{"formula": "H2TeO4", "sg": "Pc", "xc": "r²SCAN+rVV10", "H–O nearest-neighbor distance [Å]": 0.98, "Te–O nearest-neighbor distance [Å]": 1.91}
{"formula": "TlAgPu2Br8", "sg": "#10", "xc": "r²SCAN+rVV10 shifted to the HSE06 gap", "long-wavelength limit of the optical refractive index n∞": 1.92, "ε_inf": 3.67, "real refractive index (589 nm)": 1.97, "optical birefringence (λ → ∞)": 0.104, "optical anisotropy Δn (589 nm)": 0.122, "νd": 23}
{"formula": "RbNaTaCl6", "sg": "P-31c", "xc": "r²SCAN+rVV10", "electric field gradient (EFG) Vzz at chlorine nuclei [×10²¹ V/m²]": 9.26, "(Vxx − Vyy)/Vzz at the Cl site": 0.44, "Cl quadrupolar coupling constant CQ (absolute value) [MHz]": 18.3, "highest-frequency Cl NQR line [MHz]": 9.43}
{"formula": "PdAuF6", "sg": "#2", "xc": "DFT-HSE06", "calculated Eg^dir [eV]": 2.12}
{"formula": "MnB2I8", "sg": "C2/m", "xc": "DFT-HSE06", "magnitude of the largest Mn magnetic moment within atomic spheres [Bohr magnetons]": 4.58}
{"formula": "WRuP", "sg": "Pnma", "xc": "DFT-r2SCAN", "average Bader volume of W [Å3]": 13.8, "average Bader volume of Ru [Å3]": 13.8, "average Bader volume of P [Å3]": 12.7}
{"formula": "LaZn2Al4", "sg": "#65", "xc": "DFT-r2SCAN", "volume-normalised absorption cross-section of a small spherical particle in water over 400–700 nm [μm²/μm³]": 9.8, "volume-normalised absorption cross-section of a small spherical particle in water over 700–1350 nm [μm²/μm³]": 2.8}
{"formula": "ThCo2As2", "sg": "P4/nmm", "xc": "DFT-r2SCAN", "ΔEf [eV/atom]": -0.77}
{"formula": "BaSrCu2O4", "sg": "#38", "xc": "DFT-r2SCAN", "electron effective mass along a [m_0]": 0.91}
{"formula": "BaSrPI", "sg": "#160", "xc": "r²SCAN+rVV10", "density of states effective mass for electrons [m_0]": 1.1, "conduction-band effective DOS at 300 K [cm⁻³]": 3e+19, "energy separation to the next conduction band [eV]": 1.74, "effective mass of a hole (m*h) [m_0]": 4.5, "valence-band density-of-states effective mass [m_0]": 15, "VB effective density of states at 300 K [cm⁻³]": 1.5e+21}
{"formula": "C12H8INO2", "sg": "#43", "xc": "r²SCAN+rVV10 shifted to the HSE06 gap", "long-wavelength limit of the optical refractive index n∞": 2.00, "ε_inf": 3.98, "real refractive index (589 nm)": 2.19, "optical birefringence (λ → ∞)": 0.746, "optical anisotropy Δn (589 nm)": 1.112, "threshold energy for direct absorption of 1 per micrometer [eV]": 2.69}
{"formula": "Eu3MnAlS7", "sg": "#173", "xc": "DFT-r2SCAN", "net magnetization [μ_B/atom]": 1.92}
{"formula": "CeSmN2", "sg": "R-3m", "xc": "DFT-r2SCAN", "reflectance at a wavelength of 450 nm [%]": 24, "reflectance at a wavelength of 550 nm [%]": 24, "reflectance at a wavelength of 633 nm [%]": 33, "reflectance at a wavelength of 650 nm [%]": 32}
{"formula": "NpAm4O10", "sg": "#139", "xc": "DFT-r2SCAN", "interband part of Im ε(ω) at a photon energy of 3 eV": 0.96, "interband part of Im ε(ω) at a photon energy of 5 eV": 4.1}
{"formula": "Y2MoO4(SeO3)2", "sg": "#2", "xc": "DFT-r2SCAN", "yttrium 4d occupation number per atom": 1.1, "centre of gravity of the occupied Y 4d states with respect to the top of the valence band [eV]": -3.53, "molybdenum 4d occupation number per atom": 3.4, "centre of gravity of the occupied Mo 4d states with respect to the top of the valence band [eV]": -4.41, "selenium 4p occupation number per atom": 2.1, "centre of gravity of the occupied Se 4p states with respect to the top of the valence band [eV]": -4.93}
{"formula": "FeRh4Al5", "sg": "#123", "xc": "DFT-r2SCAN", "Fe–Al nearest-neighbor distance [Å]": 2.47, "Rh–Al nearest-neighbor distance [Å]": 2.55}
{"formula": "Ag2OsBr6", "sg": "#148", "xc": "r²SCAN+rVV10", "valence-band separation Ev1 − Ev2 within the VBM spin channel [eV]": 0.18}
{"formula": "Ag2Au3Zn4", "sg": "#12", "xc": "DFT-r2SCAN", "DOS at the Fermi level [per eV per atom]": 0.25}
{"formula": "Bi(NO3)(SeO3)", "sg": "#15", "xc": "r²SCAN+rVV10", "average QTAIM charge of Bi [e]": 2.12, "average QTAIM charge of N [e]": 0.89, "average QTAIM charge of Se [e]": 2.13, "average QTAIM charge of O [e]": -0.86}
{"formula": "double perovskite Sr2InReO6", "xc": "DFT-r2SCAN", "absolute difference between majority- and minority-spin VBM energies [eV]": 2.58, "opposite-spin CBM relative to the overall CBM [eV]": 0.80}
{"formula": "HfPtAu", "sg": "#107", "xc": "DFT-r2SCAN", "shear modulus of elasticity [GPa]": 72.7, "Young's modulus of elasticity [GPa]": 194, "Poisson's ratio ν": 0.33, "calculated density [g/cm3]": 17.8, "bulk modulus [GPa]": 191, "Ranganathan–Ostoja-Starzewski anisotropy index": 1.1}
{"formula": "Li5IrO4", "sg": "C2/m", "xc": "DFT-r2SCAN", "ΔEf [eV/atom]": -1.72}
{"formula": "La3Rh7Au2", "sg": "#166", "xc": "DFT-r2SCAN", "ρλ product along the least favorable axis [×10⁻¹⁶ Ω m²]": 38.3}
{"formula": "In3O4F", "sg": "#9", "xc": "DFT-r2SCAN", "energy separation between the two highest valence bands [eV]": 0.00}